DFT results

1. monoclinic Hf3C2O (space group C2/m, monoclinic), interstitial As: r²SCAN (remark: with one O atom pushed out of its site) lattice volume expansion due to a single arsenic interstitial 25.8 Å3
2. rhombohedral Y5Zr3N8 (space group R-3m, rhombohedral), interstitial As: r²SCAN (remark: with one N atom pushed out of its site) lattice volume expansion due to a single arsenic interstitial 32.8 Å3